First-principles data

1. Al$_3$AuPt$_2$Zr$_3$ (P31m): DFT-HSE06 mean density of states in a window of roughly ±0.4 eV centred on E$_F$ 0.396 states/eV per atom
2. Mg3YCu8 (Cm), neutral Cu vacancy (site 2 of 4), 36-atom cell: DFT-r2SCAN mean density of states in a window of roughly ±0.4 eV centred on E$_F$ 0.450 states/eV per atom